Si [Fd-3m, no. 227], W interstitial at the 30° Shockley partial dislocation, Burgers vector 1/6⟨112⟩, line along ⟨110⟩, glide plane (111), core structure: glide set, with its core atoms paired along the line, one defect per 15.4 Å of line by r2SCAN (remark: this method missed its lab check) => binding energy to the dislocation (positive if they attract, charge 0) 0.11 eV, binding energy to the dislocation (positive if they attract, charge +1) 0.18 eV